First-principles data

LDA (VWN) gives an isolated sheet of 2H-S₂V (1L) an electronic DOS in a window of about ±0.2 eV centered on the Fermi energy of 0.925 states/eV per atom, a spin polarization near the Fermi level of -7.72 % and a largest local magnetic moment (spin contribution) of 0.224 Bohr magnetons.
r2SCAN+D3(BJ) gives an isolated sheet of SeSiZn₃ (P3m1) (1L) an electronic DOS in a window of about ±0.2 eV centered on the Fermi energy of 0.163 states/eV per atom.
r2SCAN+SOC predicts that Nb₃S₄ (0001) (P6₃/m) (d_slab = 6.7 Å) has an electronic DOS in a window of about ±0.2 eV centered on the Fermi energy of 0.477 states/eV per atom.
DFT-PBEsol predicts that a (010)-oriented surface of lautite (AsCuS) (Pnma) (d_slab = 7.5 Å) has an electronic DOS in a window of about ±0.2 eV centered on the Fermi energy of 0.306 states/eV per atom.
DFT (r2SCAN) predicts that LuThAl6 (P-6m2) has an electronic DOS in a window of about ±0.2 eV centered on the Fermi energy of 0.211 states/eV per atom.
optB88-vdW gives a film with its surfaces parallel to the (001) planes of NiSi (roughly 9 angstroms thick) an electronic DOS in a window of about ±0.2 eV centered on the Fermi energy of 0.316 states/eV per atom.
DFT (r2SCAN) gives 1T-LiS₂Ti (P-3m1) an electronic DOS in a window of about ±0.2 eV centered on the Fermi energy of 0.488 states/eV per atom and an average Fermi velocity of 3.883 10⁵ m/s.
r2SCAN+SOC gives the (100) surface of Sr3Hg2 (P4/mbm) (9.1 Å film) (remark: doubtful) an electronic DOS in a window of about ±0.2 eV centered on the Fermi energy of 0.778 states/eV per atom.
DFT (r2SCAN) predicts that B19 IrMo has an electronic DOS in a window of about ±0.2 eV centered on the Fermi energy of 0.661 states/eV per atom and an average Fermi velocity of 5.884 10⁵ m/s.
DFT-PBEsol gives TaAg3 (Pm-3m) an electronic DOS in a window of about ±0.2 eV centered on the Fermi energy of 1.871 states/eV per atom.
DFT-PBEsol gives the (001) surface of In (Fm-3m) (21.1 Å film) (remark: doubtful) an electronic DOS in a window of about ±0.2 eV centered on the Fermi energy of 0.455 states/eV per atom.
AM05 gives N₂NbTi (10-10) (P-3m1) (d_slab = 7.6 Å) an electronic DOS in a window of about ±0.2 eV centered on the Fermi energy of 0.558 states/eV per atom.
rev-vdW-DF2 gives fluorite-type Al₂Cu (Fm-3m) an electronic DOS in a window of about ±0.2 eV centered on the Fermi energy of 0.280 states/eV per atom and an average Fermi velocity of 11.50 10⁵ m/s.
DFT-PBE gives B4N2AsP (R3m) an electronic DOS in a window of about ±0.2 eV centered on the Fermi energy of 0.059 states/eV per atom.
DFT-PBE gives BiIn (P4/nmm) (remark: doubtful) an electronic DOS in a window of about ±0.2 eV centered on the Fermi energy of 0.270 states/eV per atom.
DFT (r2SCAN) gives HfTiSi4 (Amm2) an electronic DOS in a window of about ±0.2 eV centered on the Fermi energy of 0.207 states/eV per atom.